| Crystal | Symmetry | Case | Method | Remark | Result |
|---|---|---|---|---|---|
| Ba2CdSe2F2 | P-4m2 | - | DFT-r2SCAN | - | average volume per atom 25.1 Å3/atom |
| Co2Ag3Al3 | P4/mmm | - | DFT-PBEsol | - | DOS within ~0.2 eV of E_F 0.481 states/eV per atom; spin polarisation near the Fermi level 1.63 %; max. atomic spin moment m_s 0.495 Bohr magnetons; MAE per atom (> 0 for easy axis) -0.005 meV per atom; E_MCA/V (easy axis positive) -0.054 MJ/m³; atomic orbital magnetic moment (most magnetic element) 0.025 Bohr magnetons |
| Zr3MoSe6 | R-3 | - | DFT-r2SCAN | - | heat of formation -1.32 eV atom⁻¹ |
| Heusler CeAg2In | - | - | DFT-PBEsol | - | magnetic moment per atom 0.13 μ_B/atom |
| SrNiYTaO6 | F-43m | - | PBEsol+SOC | - | max. atomic spin moment m_s 1.558 Bohr magnetons; maximum absolute local orbital moment 0.131 Bohr magnetons |
| Ga7P5Sb2 | R3m | - | SevenNet-l3i5 (machine-learned potential) | without LO-TO splitting | ω_max(Γ) 338 1/cm |
| Au4AgSn | Cmmm | - | DFT-PBEsol | - | calculated energy band gap 0.00 eV |
| Co7Ni | P-6m2 | on the lattice of Co7Pd | BEEF-vdW | - | magnetic moment per atom 1.52 μ_B/atom |
| NaAgC2 | P42/mmc | - | TASK | - | harmonic mean of the directional hole effective masses 1.172 m_e |
| Tl2MnF4 | I4/mmm | on the lattice of Cs2MnF4 | PBEsol+DMFT | - | largest persistent d-electron local moment in the paramagnet 4.908 Bohr magnetons; largest instantaneous d-electron local moment 4.917 Bohr magnetons |
| CaTiSeO6 | P312 | - | RPA@r2SCAN | - | heat of formation -2.19 eV atom⁻¹ |
| ordered Ga0.75Al0.25Se0.75S0.25 | P3m1 | at 3 GPa | r2SCAN+D3(BJ) | - | volume change -7.213 % |